First-principles data

HSE06 run on CoCu2Al8(001) surface [C2/m], 14.9 Å thick film finished: workfunction = 4.23 eV
HSE06 run on Zr2WGe2 [P4/mbm] finished: calculated bandgap energy = 0.00 eV
WC run on TiCu3O4 [Cm], Zn substituting for Cu (3-fold site), 1 in 9 (remark: doubtful: the average over energy may be far from the value at the Fermi level itself, and can even change the other way) finished: near-Fermi-level density of states (DOS, window half-width ≈ 0.4 eV) = 0.382 states/eV per atom
PET-OMat-S (machine-learned potential) run on HfCu2 [P6/mmm], (11-20) surface, 12.7 Å film finished: surface energy per unit area = 1.74 J m-2